With r2SCAN meta-GGA, we obtain for YCuP (P-6m2) a ρ$_{0λ}$ within the basal plane of 16.29 10⁻¹⁶ Ω m² and a ρλ along the c-axis of 16.41 10⁻¹⁶ Ω m². With r2SCAN meta-GGA, we obtain for rock-salt ZrN (Fm$\bar{3}$m) (uniaxial strain ε = -1.5% along [111]) a ρ$_{0λ}$ within the basal plane of 6.694 10⁻¹⁶ Ω m², a ρλ along the c-axis of 6.879 10⁻¹⁶ Ω m², a strain energy of 2.959 meV/atom and an applied uniaxial stress (σ > 0 for tension) of -5.122 GPa. Calculations on CaNi$_2$Al (R$\bar{3}$m) (in the CaNi$_2$Ga lattice) with DFT (PBEsol) yield a ρ$_{0λ}$ within the basal plane of 7.710 10⁻¹⁶ Ω m² and a ρλ along the c-axis of 26.65 10⁻¹⁶ Ω m². Calculations on BaLu$_3$ (P4/mmm) (in the BaLa$_3$ lattice) with DFT (PBEsol) yield a ρ$_{0λ}$ within the basal plane of 13.63 10⁻¹⁶ Ω m² and a ρλ along the c-axis of 35.92 10⁻¹⁶ Ω m².